{"compound": "orthorhombic CuSiO3", "space_group": "Pmma", "system": "Si 2p core-level photoemission, reference: silicon, in space group 227", "method": "r2SCAN", "EB referred to the valence-band maximum (VBM) [eV]": 101.01, "binding energy shift ΔEB [eV]": 2.22, "initial-state CLS [eV]": 0.16, "final-state contribution to the core-level shift [eV]": 2.06}
{"compound": "tetragonal scheelite BiVO4", "system": "V 2p core-level photoemission, reference: vanadium, in space group 229", "method": "r2SCAN", "EB referred to the valence-band maximum (VBM) [eV]": 514.50, "binding energy shift ΔEB [eV]": 2.40, "initial-state CLS [eV]": 0.92, "final-state contribution to the core-level shift [eV]": 1.47}
{"compound": "orthorhombic Ba2SiO4", "space_group": "Pnma", "system": "Si 2p3/2 core level", "method": "HSE06", "EB referred to the valence-band maximum (VBM) [eV]": 97.66}
{"compound": "cubic ordered In0.25Al0.75As", "space_group": "P-43m", "system": "As 3d5/2 core-level photoemission", "method": "HSE06", "EB referred to the valence-band maximum (VBM) [eV]": 39.57}
{"compound": "tetragonal ordered AlSb0.5As0.5", "space_group": "P-4m2", "system": "Sb 3d5/2 core-level photoemission", "method": "HSE06", "EB referred to the valence-band maximum (VBM) [eV]": 524.39}
{"compound": "BaV6O11", "space_group": "Cmcm", "system": "V 2p3/2 core level", "method": "r2SCAN+U", "EB referred to the valence-band maximum (VBM) [eV]": 514.76}
{"compound": "Sc2Se3", "space_group": "Fddd", "system": "Sc 2p3/2 core level", "method": "HSE06", "EB referred to the valence-band maximum (VBM) [eV]": 399.44}
{"compound": "palmierite-type Ba3Nb2O8", "system": "Ba 3d core-level photoemission, reference: barium, in space group 229", "method": "r2SCAN", "EB referred to the valence-band maximum (VBM) [eV]": 777.83, "binding energy shift ΔEB [eV]": -2.67, "initial-state CLS [eV]": -4.72, "final-state contribution to the core-level shift [eV]": 2.05}
{"compound": "high-temperature hexagonal BaAl2O4", "system": "Ba 3d5/2 core-level photoemission", "method": "HSE06", "EB referred to the valence-band maximum (VBM) [eV]": 773.68}
{"compound": "chalcopyrite CuGaTe2", "space_group": "I-42d", "system": "Cu 2p3/2 core level", "method": "HSE06", "EB referred to the valence-band maximum (VBM) [eV]": 930.19}
{"compound": "tetragonal YNbO4", "system": "Nb 3d5/2 core-level photoemission", "method": "HSE06", "EB referred to the valence-band maximum (VBM) [eV]": 202.77}
{"compound": "wolframite-type NiMoO4", "system": "Mo 3d core-level photoemission, reference: molybdenum, in space group 229", "method": "r2SCAN", "EB referred to the valence-band maximum (VBM) [eV]": 230.22, "binding energy shift ΔEB [eV]": 2.32, "initial-state CLS [eV]": 1.25, "final-state contribution to the core-level shift [eV]": 1.07}